First-principles data

At the r²SCAN+U level, monoclinic BaTiF₅ [C2/c, No. 15] shows an electron DOS mass mde of 24 m₀, an electron effective density of states (Nc) at 300 K of 3e+21 cm^-3, an energy separation to the next conduction band of the same spin of 0.06 eV, a valence-band density-of-states effective mass of 32 m₀ and a Nv at 300 K of 4.5e+21 cm^-3.